{"formula": "amorphous SiO2 with 4.1 OH per nm²", "case": "reaction Ru(acac)2(CO)2 → Ru(acac)2(CO)* + CO (Ru(acac)2(CO)2 = bis(acetylacetonato)dicarbonylruthenium) at a full inhibitor layer of bis(dimethylamino)dimethylsilane (bound by SiMe2(NMe2)2 + H* → SiC4H12N* + C2H7N; 2.1 per nm²), less one molecule per cell,, 1.45 nm² cell, gas at 10 Pa", "xc": "transition-state theory on HSE06-D3(BJ)//r2SCAN+rVV10", "remark": "not checked against measurements; an unconfirmed saddle; one patch of a glass that a learned potential made; the reference layer relaxed to a lower form; the slab has a lower form; with estimated vibrations", "log₁₀ of the net reaction rate per surface site (s⁻¹) at 150 °C, side reactions ignored": -17.6, "log₁₀ of the net reaction rate per surface site (s⁻¹) at 250 °C, side reactions ignored": -15.0, "log₁₀ of the net reaction rate per surface site (s⁻¹) at 350 °C, side reactions ignored": -13.2}